Simulation summary

According to r²SCAN, ordered Na0.5Li0.5YF4 [Cmcm] has an electron effective mass of 0.67 m0.
According to r2SCAN+rVV10, RbCd4AsP2 [R-3m] has an electron effective mass of 0.06 m0.
According to r²SCAN, RhPTe [Pbca] has an electron effective mass of 1.10 m0.
At the r²SCAN level, LaOS [Cmce] shows an electron effective mass of 0.73 m0.
At the HSE06 level, strontium diazenide [I4/mmm] shows an electron effective mass of 0.43 m0.
According to r2SCAN+rVV10, thallium silver niobium sulfide (Tl2AgNbS4) [Fddd] has an electron effective mass of 1.10 m0.
According to r2SCAN+U, AgNi2F6 [P42/mnm] has an electron effective mass of 2.10 m0.
At the r²SCAN level, BiAuOSe [P2_1] shows an electron effective mass of 0.54 m0.
At the r²SCAN level, barium silver fluoride (Ba2Ag2F7) [C2/m] shows an electron effective mass of 30.00 m0.
At the r2SCAN+U level, BaMn(PO4)ClF [P2_1/c] shows an electron effective mass of 0.73 m0.
At the r²SCAN level, AgPdP2O7 [C2] shows an electron effective mass of 2.80 m0.
At the r²SCAN level, barium uranium osmium oxide (Ba2UOsO8) [P-1] shows an electron effective mass of 5.80 m0.
According to r²SCAN, La5O2NS4 [C2/m] has an electron effective mass of 1.90 m0.
At the r2SCAN+rVV10 level, FePd2O6 [P-31m] shows an electron effective mass of 1.40 m0.
According to r2SCAN+rVV10, CsPrS2 [P63/mmc] has an electron effective mass of 0.54 m0.
According to r²SCAN, basic lead chromate [C2/m] has an electron effective mass of 2.00 m0.